Calculated properties

When the InGaAlAs3(11-20) surface (space group P3m1, trigonal) (8.3 Å film) is calculated with DFT-PBE, the electron affinity (EA) is 3.9 eV.